Computed values

According to r²SCAN+U, CdMn3Ti2O8 (P222_1, No. 17) has a formation energy from the elements of -2.47 eV/atom.
According to DFT-r2SCAN, MnCoSi (P-62m, No. 189) has a formation energy from the elements of -0.44 eV/atom.
At the DFT-r2SCAN level, Mn5Al8 (I-43m) shows a formation energy from the elements of -0.28 eV/atom. Experimentally, Mn5Al8 (R3m) has a formation enthalpy of -0.136 eV/atom (298 K).
According to HSEsol, Ba2Sb2Te5 (P2_12_12_1, No. 19) (ISPIN = 1) has a formation energy from the elements of -0.96 eV/atom.
According to r²SCAN+rVV10, ZnBe2Te3 (I-4m2, No. 119) has a formation energy from the elements of -0.47 eV/atom.
At the r²SCAN+rVV10 level, In2SbTe5 (I4/mmm) shows a formation energy from the elements of -0.18 eV/atom.
According to DFT-r2SCAN, La2NbO4 (Ama2) has a formation energy from the elements of -3.22 eV/atom.
According to DFT-r2SCAN, Ti2RuO (Cmcm, No. 63) has a formation energy from the elements of -1.75 eV/atom.